Simulation summary

formula, system, method, remark, result
near-interface In_Al in an a-Al2O3/a-InGa3Zn2O8 stack, "distance to interface 2 = 2.3 Å, in a-Al2O3, O coordination number 4", hybrid DFT (HSE06), one site in one model; this method missed its lab check, "Fermi contact coupling of 17O at the atom carrying the most spin, charge state +1 -68.1 MHz"
"reaction intermediate of aqueous Ti–N bond cleavage by H3PO4 in Ti(OH)3-NH2, a molecular cluster representing the oxidized surface of Ti nitride", "3 further explicit waters, etchant at 1 mol/L, a path on which the metal first binds the new group; at this point: with the bond whole and a new group other than water on the metal", ωB97M-V/SMD//B3LYP-D4, -, Wiberg bond order between the central Ti and the leaving N 0.35; IAO atomic charge at the Ti centre 1.49 e; IAO partial charge of the leaving nitrogen atom -0.79 e